Computed values

According to GGA-PBE, Co3NiSi4 in P21 (+3% biaxial strain in the (100) plane) has an average volume per atom of 11 Å³ per atom.
At the GGA-PBEsol level, TiNb5N6 in R32 shows an average volume per atom of 10 Å³ per atom.